- K₄PtNiH₄ (110) (P4/mmm, #123), slab thickness = 5.7 Å: HSEsol electron affinity 1.55 eV
- hexagonal Mn₃Ga (0001), slab thickness = 6.3 Å: PBEsol (remark: not the ground state; doubtful: it includes the strain energy of another functional's geometry) surface energy 2.10 J/m2
- Cu4Br3Cl (P-43m): LDA volume 20.5 Å³/atom
- Na2FeCdAs2 (P-4m2), (001) surface, 21.6 Å film: PBEsol surface energy 0.23 J/m2
- Hf₂NbC₃ (Immm, #71): r2SCAN calculated band gap 0.00 eV
- rock-salt indium mononitride, Bᵢ⁰ defect, 32-atom host supercell, In-rich regime: PBE+D3(BJ) (remark: doubtful: it includes the strain energy of another functional's geometry) formation energy 3.17 eV
- AlInB₆N₄P₄ (Pm, #6): PBE+D3(BJ) formation energy -0.11 eV/atom
- Ni₃Ga₄ (C2/m, #12): PBE shortest distance between two atoms 2.426 Å
- La4Sb3 (I-43d), In substituting for Sb, 1 in 12: PBEsol density of states within about 0.4 eV of the Fermi level 0.899 states/eV per atom
- TiSe (Pnma), (100) surface, 6.4 Å film: PBEsol calculated band gap 0.00 eV
- β-trisilicon tetranitride (0001), slab thickness = 7.3 Å: SCAN electron affinity 3.80 eV [lab value: Si3N4 (amorphous): electron affinity 2 eV]
- TiNiGa (P-62m, #189): PET-OMat-S (machine-learned potential) formation energy -0.55 eV/atom
- ThHg₂ (11-20) (P6₃/mmc, #194), slab thickness = 4.8 Å: r2SCAN surface energy 1.00 J/m2
- Li3GdAg4 (Im-3m): PBEsol density 6.832 g/cm³, mean distance to the nearest neighbour 2.887 Å, lattice constant a 6.667 Å, mean distance from Gd to its 8 nearest neighbours 2.887 Å, mean distance from Li to its 8 nearest neighbours 2.887 Å
- HfZr2TiO8 (C222): HSE06 calculated widest gap near the Fermi level 4.590 eV, calculated gap between filled and empty levels 4.590 eV
- NbTaC2 (P4/mmm): PBEsol density of states within about 0.4 eV of the Fermi level 0.345 states/eV per atom